olivine Mn2GeS4
functional: r2SCAN
Néel temperature: 118 K
mean-field transition temperature T_MF: 196 K
Curie–Weiss θ: -310 K
bandwidth of the spin-wave dispersion: 30 meV
largest spin-wave velocity: 7.2 km s⁻¹

orthorhombic Cu3Au3Al2 [#47]
functional: r2SCAN
volume-normalized absorption cross section of a small nanosphere in water (400–700 nm): 23 μm²/μm³
volume-normalized absorption cross section of a small nanosphere in water (700–1350 nm): 2.3 μm²/μm³

triclinic AgCd2(BO3)2 [#2]
functional: r2SCAN
minimum B–O interatomic distance: 1.36 Å
minimum Ag–O interatomic distance: 2.14 Å
minimum Cd–O interatomic distance: 2.20 Å

orthorhombic ZnInAlF6 [#74]
functional: r2SCAN
average Bader charge of Zn: 1.54 e
average Bader charge of In: 0.95 e
average Bader charge of Al: 2.64 e
average Bader charge of F: -0.85 e

monoclinic Y2Co2Sn [#15]
functional: r2SCAN
maximum spin moment within an atomic sphere: 1.47 μB
mean spin-splitting energy over the uppermost 1 eV of the occupied bands: 0.082 eV
mean spin-splitting energy over the first 1 eV of the unoccupied bands: 0.13 eV
maximum current spin polarization: 63 %
stabilization energy of the best altermagnetic state over the best competing magnetic state: 21 meV per magnetic atom

cubic Be3Mn4Si3O12Se [#218]
functional: HSE06
maximum absolute local magnetic moment on Mn (atomic-sphere integration): 4.13 μB

tetragonal ordered BaTe0.5S0.5 [#123]
functional: r²SCAN + spin-orbit coupling
spin splitting of the valence band: 0.00 meV
linear-in-k valence-band spin-splitting parameter: 0.00 eV Å
energy separation of the spin-split conduction bands: 0.00 meV
spin-splitting parameter α of the conduction band: 0.00 eV Å

tetragonal MgGaSn2 [#123]
functional: r2SCAN
interband part of Im ε(ω) at a photon energy of 3 eV: 9.6
interband part of Im ε(ω) at a photon energy of 5 eV: 2.0